Calculated properties

r2SCAN+SOC run on Nb2Se3 in P21/m, +2.4% biaxial strain in the (100) plane finished: D(E) averaged from about 0.2 eV below to about 0.2 eV above EF = 0.491 states/eV per atom
DFT-LDA run on Pb2SnS2Te in I4/mmm (remark: doubtful: it includes the strain energy of another functional's geometry) finished: ΔHf = -0.43 eV per atom
vdW-DF-C09 run on hexagonal Al2 C1 In1 in #194 finished: D(E) averaged from about 0.2 eV below to about 0.2 eV above EF = 0.136 states/eV per atom
HSE run on orthorhombic Ga2 P1 Sb1 in #26 finished: average volume per atom = 24.3 A^3/atom
PET-OMat-S (machine-learned potential) run on rhombohedral Fe1 O8 Ru1 Sr3 in #160 finished: average volume per atom = 15.1 A^3/atom
PBEsol+DMFT run on monoclinic Co2 Fe4 Ti7 in #12 finished: calculated E_gap = 0.00 eV
r2SCAN+D4 run on rhombohedral Cu1 I1 O2 Sr2 in #166, -2.4% biaxial strain in (0001), no Poisson relaxation finished: calculated E_gap = 2.90 eV
r2SCAN0 run on trigonal As2 Cd1 La1 Li1 in #156 finished: average volume per atom = 23.8 A^3/atom
GGA-PBEsol run on monoclinic Co1 Ni16 Ru1 in #12 finished: magnetic moment per atom = 0.71 μB per atom
rVV10 run on GeCl3F3Si in C2/m, at 3 GPa finished: electron effective mass m* = 0.75 m₀
MACE-MPA-0 (machine-learned potential) run on tetragonal Cd1 Mg1 Se2 in #115 finished: arithmetic mean of the Voigt and Reuss shear moduli = 15.30 GPa, modulus of elasticity (Hill average) = 40.99 GPa, elastic constant C11 = 68.10 GPa, elastic constant C12 = 23.27 GPa, elastic constant C13 = 36.79 GPa, elastic constant C33 = 52.78 GPa
GGA-PBEsol run on tetragonal Ge1 Mn1 Sm1 in #129 finished: ΔHf = -0.42 eV per atom